## W2MoS5Se (Cm), sheet, 1 layer
r2SCAN+D3(BJ) results
electron effective mass: 0.38 electron masses